DFT results

| compound | system | theory | remark | result |
|---|---|---|---|---|
| wurtzite ZnO | rhodium incorporated on the zinc sublattice (RhZn), charge +1, spin 1, about C3v symmetry, nucleus: O with 4 Zn at 1.96 to 1.98 Å, 4.97 Å from the atom with the most spin, mean of 6 alike | PBEsol on HSE06 geometries | - | Fermi contact hyperfine coupling a_iso of ¹⁷O -2.56 MHz; ¹⁷O dipolar hyperfine coupling T (A∥ = a_iso + 2T) -0.67 MHz; ¹⁷O quadrupolar coupling constant CQ -0.24 MHz; Voronoi spin population of the atom 0.008 electrons |
| SiH2(NHtBu)2 adsorbed on bare Pt(111) | coverage 0.60 per nm², intact | r2SCAN+rVV10 | at best metastable, as a reacted form is lower in r2SCAN+rVV10 | net Bader charge of the adsorbate 0.16 e; Δφ upon adsorption -0.61 eV |
| Si₃H₈ on Co/Si-terminated CoSi(100) with 3.2 Me-amd nm⁻² preadsorbed | 1.56 nm² cell, Me-amd: N,N'-dimethylacetamidinate | r2SCAN+rVV10//rev-vdW-DF2 | the same calculation in rev-vdW-DF2 missed its lab check on clean surfaces; it may split as it lands; the layer has a lower arrangement that the search missed; the slab's lower magnetic state isn't used | energy of adsorption (negative = exothermic) -1.06 eV |
| OH-terminated α-cristobalite SiO₂(101) with 4.9 single Si-OH groups per nm² | band of the O-H stretch of hydrogen-bonded OH bonded to Si (the lower in wavenumber of 2 such; one mode per cell) at the reacting site after the step Hf-O-H* + GaMe3 → Hf-O-GaMe2* + CH4 (earlier: HfCl4 binds at O-H and loses Cl as HCl, then H2O replaces the grafted group's Cl with OH, releasing HCl (three times)), 1.6 nm² cell | DFT (PBEsol) | not checked against measurements; the product may have lower forms; rough, from few k-points | IIR per cell (in-plane, x + y) 2300 km/mol |